[r2SCAN meta-GGA] SrHfP2 [R3m], point defect Li_i^×, 28-site supercell, all Δμ = 0 relative to the elemental phases: defect formation energy = -0.44 eV
[r2SCAN+rVV10] Pt3NiO8 [R-3m]: electron effective mass m* = 2.32 m_0
[DFT-LDA] ordered CaZnSi0.5Ge0.5 [P-6m2] (remark: doubtful: it includes the strain energy of another functional's geometry): formation energy per atom = -0.54 eV atom⁻¹
[DFT (PBEsol)] ordered Cd0.3Hg0.1Zn0.6S [Pm]: theoretical density = 4.846 g cm⁻³, mean distance to the closest neighbouring atom = 2.359 Å, unit cell dimension a = 6.762 Å, b = 3.912 Å, unit cell dimension c = 16.36 Å, cell angle beta (conventional cell) = 97.95 deg